DFT results

compound; symmetry; case; method; remark; result
polar orthorhombic (Pca21) ZrO2 with Ga on 6.25% of the cation sites and compensating vacancies on 1.56% of the O sites; -; (001) film at -3% biaxial strain, one quasi-random Zr30Ga2O63 cell; DFT-LDA; not checked against measurements; "lattice constant a 5.041 Å; lattice constant b 4.857 Å; lattice constant c 5.135 Å"
a-Si3N4 with an areal density of 4.3 per nm² for NH2 and 4.3 per nm² for NH; -; "tetrakis(dimethylamido)hafnium adsorbed on a full inhibitor layer of pivalic acid (bound by tBuCOOH + NH2* → C5H9O2* + NH3; 3.4 per nm²), less one molecule per cell,, 1.16 nm² supercell"; ωB97M-V//r2SCAN+rVV10; "not checked against measurements; one patch of a glass that a learned potential made; the slab has a lower form"; molecular adsorption energy (negative if bound) -0.84 eV
a-Ga2O3; -; "O atom (bonded to 3 Ga; 3.22 Å from the defect) at interstitial H (charge -1; as a hydroxyl; nearest metals Ga at 2.5 Å, Ga at 2.6 Å, Ga at 2.6 Å, Ga at 2.7 Å and Ga at 3.0 Å)"; HSE06 on r2SCAN geometries; "such values missed their lab check; a learned potential made the glass; metals trap two of the electrons, and in HSE06 such forms are almost never as stable as charge +1"; quadrupole coupling C_Q of ¹⁷O 5.92 MHz
hydroxylated m-HfO2(-111) with terminal and bridging OH coverages of 2.3 and 2.3 nm⁻²; -; "Cl atom (bonded to Mo, and to Hf of the surface; Cl-Mo 2.46 Å, Cl-surface Hf 2.72 Å) of intact adsorbed MoOCl4, adsorbate coverage of 0.76 per nm²"; r2SCAN ΔSCF on r2SCAN+rVV10 geometries; "its lab check passed, but had no case like this; partly dissociated, with a bond stretched by over 18%; a bond of the surface opens"; core-level Cl 2p3/2 binding energy (from the vacuum level of the adsorbate-free surface, calibrated to one measured line) 203.80 eV
Mo(110)-(2×1)-O (0.5 ML, threefold hollow sites); -; H2 adsorbed, at a gas pressure of 10 Pa, in a 1.12 nm² simulation cell; transition-state theory on optB88-vdW//r2SCAN+rVV10; not checked against measurements; log10 of the equilibrium fractional coverage by the intact molecule, ignoring reactions (250 °C) -10.8
Ge dangling bond (backed by two Si and one Ge) with added H near the interface of SiO2 on relaxed Si0.75Ge0.25(001); -; at a depth of 1.4 Å in the Si0.75Ge0.25 from interface 1; HISS; "one site in one model; shallow levels aren't counted; a lower structure may be missing"; stable charge across the gap of Si0.75Ge0.25 0.00 e
[Mo(OH)(H2O)5]2+ = [Mo(OH)2(H2O)4]+ + H+ (aqueous); -; -; ωB97M-V/SMD//B3LYP-D4 with 12 explicit outer waters; "this method missed its lab check; the method's mean absolute error on like measurements is 1.6 log units"; "pKa at 25 °C 5.2; standard Gibbs energy of reaction at 25 °C 29.4 kJ/mol"
a-InGaZnO4; -; "Ga atom (bonded to 5 O; 3.43 Å from the defect) at interstitial H (charge -1; as H on metal; nearest metals Zn at 1.7 Å, In at 1.8 Å, Ga at 2.9 Å, Zn at 3.0 Å and In at 3.2 Å)"; r2SCAN meta-GGA; "such values missed their lab check; a learned potential made the glass; usually not the lowest form at this charge; includes a lasting rearrangement of the glass"; "quadrupole coupling C_Q of ⁷¹Ga 22.9 MHz; field-gradient asymmetry η 0.61"
the gas-phase dissociative electron attachment e⁻ + Ir(hfac)(C2H4)2 → Ir(C2H4)2⁻ + hfac; -; hfac: hexafluoroacetylacetonato; ωB97M-V//ωB97X-D3(BJ); not checked against measurements; thermochemical threshold energy at 0 K 3.32 eV
H-covered Si(001)-2×1; -; "reaction GeH4(g) + H* → GeH3* + H2(g) (exchange with a surface group; the molecule's Ge atom gives one of its own H atoms to the leaving group, and takes the surface's) at a surface Ge atom next to Ge, 2.36 nm² cell"; ωB97M-V//r2SCAN+rVV10; not checked against measurements; "adsorption energy before reaction (negative if bound) -0.26 eV; reaction energy (from the separated reactants to the separated products) -0.39 eV; reaction energy (from the separated reactants to the adsorbed products, before desorption) -0.43 eV; desorption energy of the gaseous product 0.04 eV"
dissociative attachment process e + AlHI2 → H + AlI2⁻ in the gas phase; -; -; PBE0-D3(BJ)//ωB97X-D3(BJ); not checked against measurements; thermochemical threshold energy at 0 K 0.64 eV
tetragonal (P42/nmc) ZrO2 with Dy on 6.25% of the cation sites and compensating vacancies on 1.56% of the O sites; -; stress-free, one quasi-random Zr30Dy2O63 cell; r2SCAN meta-GGA; not checked against measurements; mean optical permittivity 5.02
oxidation by H2O2(aq) combined with H3O⁺ of the germanium-silicon bond in the Ge(SiH3)(OH)2-SiH3 cluster used to model SiGe; -; +3 explicit H2O, [preassociated etchant] = 1 M, stepwise oxidation; r2SCAN-D4/SMD//B3LYP-D4; "this method missed its lab check; the change with temperature is unreliable; ωB97M-V's barriers for Ge and SiGe are far above those from measured etch rates"; log10 of the Eyring rate per bond in s⁻¹ (80 °C, 1 mol/L of preassociated etchant) -0.6
an O vacancy near the interface of amorphous Al2O3 on amorphous In3GaZn2O8; -; 5.2 Å into the amorphous Al2O3 from interface 1, total charge +2, reaction: H in the O vacancy + H on a nearby anion → the vacancy + H2; HISS; "one path at one site in one model; an end point may not be fully relaxed; may include a change elsewhere in the stack; not checked against measurements"; reverse barrier 1.26 eV
EtCpH adsorbed on Ir(111); -; EtCpH: 1-ethylcyclopentadiene; rev-vdW-DF2; -; "shortest bond from adsorbate C to surface Ir 2.13 Å; longest C-C bond length within the adsorbate 1.54 Å"
gaseous Ga(dmp); -; dmp: 3-dimethylaminopropyl; PBE0-D3(BJ); -; "dipole moment 3.41 D; HOMO energy -4.73 eV; computed HOMO-LUMO gap 3.98 eV; zero-point energy 437.1 kJ/mol; standard entropy at 298 K 392 J/(mol K); harmonic wavenumber of the strongest infrared band 3016 cm-1"
pristine W(110); -; "reaction [S]* + MoCp2H2 → H* + [S]MoH(C5H5)2* (MoCp2H2 = bis(cyclopentadienyl)dihydridomolybdenum) at a full inhibitor layer of butanethiol (bound by BuSH → C4H9* + S* + ½ H2; 2.7 per nm²), 1.48 nm² supercell"; r2SCAN+rVV10; "not checked against measurements; a spectator ligand has slipped on or left its metal"; "transition-state energy (relative to the separated reactants) 2.26 eV; activation barrier (from the adsorbed state) 2.98 eV"
gaseous ZnMe(iPr); -; name: isopropyl(methyl)zinc; ωB97X-D3(BJ); -; zero-point energy 3.497 eV
O diffusion within the Σ5 symmetric tilt grain boundary with (310) boundary plane and [001] tilt axis in fcc Rh; -; -; DFT (PBEsol); the same calculation in r2SCAN missed its lab check; "migration barrier of the interstitial O (along [001]) 0.72 eV; migration barrier of the interstitial O (along [1-30]) 0.71 eV"
hydroxylated m-ZrO2(-111) with 4.5 × 10¹⁴ bridging OH/cm²; -; "reaction [C5H13O2Si]* + Ru(tmm)(CO)3 → [C5H13O2Si]Ru(tmm)(CO)2* + CO (Ru(tmm)(CO)3 = tricarbonyl(trimethylenemethane)ruthenium) at a full inhibitor layer of trimethoxy(propyl)silane (bound by Si(nPr)(OMe)3 + H* → SiC5H13O2* + CH4O; 2.3 per nm²), less one molecule per cell,, 1.33 nm² supercell"; HSE06-D3(BJ)//r2SCAN+rVV10; "not checked against measurements; from a constrained structure, not a true saddle"; "transition-state energy (relative to the separated reactants) 2.59 eV; activation barrier (from the adsorbed state) 3.75 eV"
TiN; Fm-3m; W on Ti's site, rich limits set by the pure elements or spontaneous vacancies, ignoring other compounds; PBEsol on r2SCAN geometries; not checked against measurements; "solution energy (Ti-rich, W from bulk W) 2.32 eV; solution energy (N-rich, W from bulk W) -0.22 eV"
[Y(C2H3O2)(H2O)6]²⁺ complex in water; -; "dodecahedral, singlet, ligand bound by 2 carboxyl O; ligand, in any protonation state: acetate"; B3LYP-D4/C-PCM with no outer waters; -; highest harmonic wavenumber 3836 cm-1
wurtzite GaN co-doped with Zn (16.7% of cation sites) and Hf (16.7% of cation sites); -; (0001) film, +2% epitaxial strain, one Ga32Zn8Hf8N48 SQS supercell; r2SCAN+rVV10; -; "effective coordination number of Ga 3.9; mean bond length of Ga 1.967 Å; effective coordination number of Zn 3.9; mean bond length of Zn 2.054 Å; effective coordination number of Hf 4.0; mean bond length of Hf 2.060 Å"
gaseous IrI; -; name: iridium monoiodide; PBE0-D3(BJ)//ωB97X-D3(BJ); not checked against measurements; vertical ionization energy 8.44 eV
cyclo[C(CHC)CHCCHCHCH](ads) + O(ads) → cyclo[C(CHC)CCCHCHCH](ads) + OH(ads) on Ru(10-11); -; -; r2SCAN+rVV10//rev-vdW-DF2; not checked against measurements; reaction energy (each species adsorbed separately) 0.35 eV
SiMe3(OMe) adsorbed on amorphous SiO2 with 4.1 Si-CH3 per nm²; -; non-dissociative adsorption, θ = 0.69 nm⁻²; rev-vdW-DF2//r2SCAN+rVV10; "not checked against measurements; one small patch, and a learned potential made the glass"; adsorption energy (negative if bound) -0.51 eV
cubic Al3Sc (scandium trialuminide); No. 221; Ta replacing Sc at the coherent twin interface with (111) twin plane, mirror twin; r2SCAN (VASP); "not checked against measurements; the reference site may not be converged"; "segregation energy (on the site nearest the fault plane, negative if bound) 0.100 eV; segregation energy (on the lowest site near the fault, negative if bound) 0.015 eV; change in the fault energy per 1% of sites (of the Sc sites, estimated for a dilute random solution) 1.4 mJ/m²"
clean (010)-oriented NiSi surface (Pnma convention, b shorter than a and c); -; "Mo atom (in C5MoO5; bonded to 5 C, and to Si and 2 Ni of the surface) of reacted Mo(CO)6 (split into C5MoO5 (on Ni and Si) and CO (on Ni)), adsorbate coverage of 0.89 per nm²"; PBEsol ΔSCF on r2SCAN+rVV10 geometries; "not checked against measurements; the thin slab distorts; the surface is metastable, as it has a lower form; other products may be lower; less sure for a transition metal in a compound"; core-level Mo 3d5/2 binding-energy shift (relative to Mo bonded to 6 C in gaseous hexacarbonylmolybdenum, after adding the adsorbate-free surface's work function) -2.00 eV
NH2 adsorbed on Si-terminated MnP-type RhSi(011) (axes b < a < c); -; -; r2SCAN+rVV10//rev-vdW-DF2; the same calculation in rev-vdW-DF2 missed its lab check; formation energy (against NH3(g) and H2(g)) -0.99 eV
dissociative electron capture by gaseous GaF(OH) to give Ga(OH) + F⁻; -; -; CCSD(T)//ωB97X-D3(BJ); not checked against measurements; thermochemical threshold energy at 0 K -0.16 eV
isolated neutral Ne–Ba diatomic system; -; zero of energy at infinitely separated atoms, lowest electronic state obtained; scalar-relativistic r2SCAN; not checked against measurements; "interaction energy (1.2 Å apart) 41.31 eV; interaction energy (1.3 Å apart) 28.78 eV; interaction energy (1.4 Å apart) 20.31 eV; interaction energy (1.5 Å apart) 14.34 eV; interaction energy (1.6 Å apart) 10.07 eV; interaction energy (1.8 Å apart) 4.823 eV"
the gas-phase dissociative ionization e⁻ + ScHEt2 → ScHEt + C2H5⁺ + 2 e⁻; -; -; r2SCAN-D4//ωB97X-D3(BJ); not checked against measurements; thermochemical threshold energy at 0 K 10.98 eV